According to SevenNet-0+D3(BJ) (machine-learned potential), CdHgS2 (I-42d) (+1% biaxial strain in the (100) plane) (remark: without LO-TO splitting) has a highest-frequency Γ mode without LO–TO splitting of 277 cm-1. According to PBEsol, ZrGaAl2 (I4/mmm) (P = 5 GPa) (remark: without LO-TO splitting) has a highest-frequency Γ mode without LO–TO splitting of 327 cm-1. At the PET-OMat-S (machine-learned potential) level, Sr5Mg (P4/mmm) shows a softest optical mode frequency at q = 0 (negative if unstable) of 39.46 cm-1. According to PET-OMAD-S (machine-learned potential), MgZnO2 (R3m) (-1% biaxial strain in the (0001) plane) has a cell volume per atom of 11.7 Å3/atom.